Computed values

r2SCAN predicts that NiSeS (space group No. 198) has a density of states within about 0.4 eV of the Fermi level of 0.686 states/eV per atom.
r2SCAN+rVV10 predicts that a neutral aluminum interstitial (Al_i) in hafnium chromium aluminum carbide HfCrAlC (space group No. 187) (32-atom supercell) (remark: doubtful) has a net spin moment of the cell of 15.42 μB.